Calculated properties

Q: What does DFT (PBEsol) give for a (001)-oriented surface of lautite (CuAsS) (5.5 Å thick layer)?
A: The density of states within about 0.2 eV of the Fermi energy is 0.316 states/eV per atom.

Task: estimate the DFT (PBEsol) result for MoFe3 [P63/mmc].
Answer: density of states within about 0.2 eV of the Fermi energy 1.208 states/eV per atom, spin polarization P close to the Fermi level -23.42 % and maximum atom-resolved spin moment 0.409 μB

Task: estimate the DFT (PBEsol) result for a (111)-oriented surface of Ni (10.0 Å thick layer).
Answer: density of states within about 0.2 eV of the Fermi energy 1.732 states/eV per atom, spin polarization P close to the Fermi level -80.95 % and maximum atom-resolved spin moment 0.694 μB

Q: What does DFT (LDA) give for a (010) film of TiPtSi2 (about 13 Å thick (on the ordered crystal's own axes))?
A: The density of states within about 0.2 eV of the Fermi energy is 0.523 states/eV per atom.

Task: estimate the DFT (PBE) result for a (001)-oriented surface of MnFe₂ [Fmmm] (18.1 Å thick layer).
Answer: density of states within about 0.2 eV of the Fermi energy 1.205 states/eV per atom, spin polarization P close to the Fermi level 36.91 % and maximum atom-resolved spin moment 2.310 μB

Task: estimate the r²SCAN+SOC result for a (110)-oriented surface of Heusler TiRu₂Al [Fm3̄m] (8.5 Å thick layer).
Answer: density of states within about 0.2 eV of the Fermi energy 0.626 states/eV per atom

Q: What does DFT (r2SCAN) give for a (001)-oriented slab of MoNi (approximately 11 Å in thickness, {001}-oriented in the parent tetragonal frame, manganese in place of the outermost molybdenum)?
A: The density of states within about 0.2 eV of the Fermi energy is 1.046 states/eV per atom, the spin polarization P close to the Fermi level is -22.03 % and the maximum atom-resolved spin moment is 4.093 μB.

Q: What does DFT (PBEsol) give for a (110)-oriented surface of B2 ScAg [Pm3̄m] (9.6 Å thick layer)?
A: The density of states within about 0.2 eV of the Fermi energy is 1.060 states/eV per atom.

Task: estimate the DFT (PBEsol) result for CoNiCu [P3m1].
Answer: density of states within about 0.2 eV of the Fermi energy 1.041 states/eV per atom, avg. Fermi velocity vF 3.120 10⁵ m/s, spin polarization P close to the Fermi level -67.33 % and maximum atom-resolved spin moment 1.701 μB

Task: estimate the PW91 result for a (111)-oriented surface of Cu (4.2 Å thick layer).
Answer: density of states within about 0.2 eV of the Fermi energy 0.345 states/eV per atom

Q: What does rSCAN give for Ti [Fm-3m]?
A: The density of states within about 0.2 eV of the Fermi energy is 1.580 states/eV per atom and the avg. Fermi velocity vF is 3.492 10⁵ m/s.

Task: estimate the DFT (PBEsol) result for a (112̄0)-oriented surface of NbMoN₂ [P6̄m2] (4.4 Å thick layer).
Answer: density of states within about 0.2 eV of the Fermi energy 0.692 states/eV per atom

Task: estimate the WC+SOC result for rock-salt HfN [Fm-3m].
Answer: density of states within about 0.2 eV of the Fermi energy 0.306 states/eV per atom and avg. Fermi velocity vF 10.61 10⁵ m/s

Q: What does DFT (PBEsol) give for a (110)-oriented surface of body-centered cubic V (8.5 Å thick layer)?
A: The density of states within about 0.2 eV of the Fermi energy is 1.623 states/eV per atom.

Q: What does DFT (r2SCAN) give for a (010)-oriented surface of ordered Hf₀.₈Zr₀.₂N [Immm] (9.0 Å thick layer)?
A: The density of states within about 0.2 eV of the Fermi energy is 0.414 states/eV per atom.

Task: estimate the DFT (PBEsol) result for a (112̄0)-oriented surface of CuZnSe₂ [R3m] (3.9 Å thick layer).
Answer: density of states within about 0.2 eV of the Fermi energy 0.857 states/eV per atom

Task: estimate the DFT (r2SCAN) result for the (010) surface of PtPdSi2 [Pmc21] (18.0 Å film).
Answer: density of states within about 0.2 eV of the Fermi energy 0.402 states/eV per atom

Q: What does DFT (PBEsol) give for a (100)-oriented surface of SrCu₂Sb₂ [P4/nmm] (4.5 Å thick layer)?
A: The density of states within about 0.2 eV of the Fermi energy is 0.405 states/eV per atom.

Q: What does vdW-DF-cx give for a (110)-oriented slab of RuRhAl₂ (thickness of about 10 Å, with substitution of the outermost Al by Ti)?
A: The density of states within about 0.2 eV of the Fermi energy is 0.652 states/eV per atom.

Q: What does r²SCAN+rVV10 give for the (110) surface of WGeSi [Cmcm] (12.1 Å film)?
A: The density of states within about 0.2 eV of the Fermi energy is 0.377 states/eV per atom.

Task: estimate the PW91 result for a (110)-oriented surface of MnCoNi₂ [Pmmm] (8.3 Å thick layer).
Answer: density of states within about 0.2 eV of the Fermi energy 1.048 states/eV per atom, spin polarization P close to the Fermi level -58.17 % and maximum atom-resolved spin moment 3.902 μB

Q: What does DFT (LDA) give for Hf₂As₂BrI [Pmm2]?
A: The density of states within about 0.2 eV of the Fermi energy is 0.112 states/eV per atom.

Q: What does DFT (PBEsol) give for the (11-20) surface of CdZnNF [P3m1] (10.2 Å film)?
A: The density of states within about 0.2 eV of the Fermi energy is 0.159 states/eV per atom.

Task: estimate the DFT (PBEsol) result for a (010)-oriented surface of ordered NiGe₀.₅Si₀.₅ [P2₁/m] (6.8 Å thick layer).
Answer: density of states within about 0.2 eV of the Fermi energy 0.449 states/eV per atom

Q: What does DFT (PBEsol) give for a (110)-oriented surface of Nb₂Mo₃ [I4/mmm] (9.0 Å thick layer)?
A: The density of states within about 0.2 eV of the Fermi energy is 0.784 states/eV per atom.

Task: estimate the DFT (r2SCAN) result for Nb₃Mo₄ [C2/m].
Answer: density of states within about 0.2 eV of the Fermi energy 0.502 states/eV per atom

Task: estimate the DFT (PBEsol) result for a (112̄0)-oriented surface of MnCo [P6̄m2] (6.1 Å thick layer) (remark: doubtful).
Answer: density of states within about 0.2 eV of the Fermi energy 1.972 states/eV per atom

Q: What does DFT (PBEsol) give for a (100)-oriented slab of RhCo (~8 Å slab cut parallel to {0001} of the hexagonal parent structure, with Ni occupying the outermost Co sites)?
A: The density of states within about 0.2 eV of the Fermi energy is 1.530 states/eV per atom, the spin polarization P close to the Fermi level is -10.71 % and the maximum atom-resolved spin moment is 1.889 μB.

Q: What does DFT (LDA) give for a two-dimensional (2D) nanosheet of TiSnSe₄ [P2/m] (2-layer)?
A: The density of states within about 0.2 eV of the Fermi energy is 0.238 states/eV per atom.

Q: What does DFT (PBEsol) give for a (110)-oriented surface of RhPtAl₂ [P4/mmm] (8.8 Å thick layer)?
A: The density of states within about 0.2 eV of the Fermi energy is 0.326 states/eV per atom.

Q: What does DFT (LDA) give for a (100)-oriented surface of Fe₃Co [Pmma] (7.9 Å thick layer)?
A: The density of states within about 0.2 eV of the Fermi energy is 0.855 states/eV per atom, the spin polarization P close to the Fermi level is -33.58 % and the maximum atom-resolved spin moment is 2.785 μB.

Task: estimate the SCAN result for a sheet of GeSe2 [P-3m1] (4 layers).
Answer: density of states within about 0.2 eV of the Fermi energy 0.201 states/eV per atom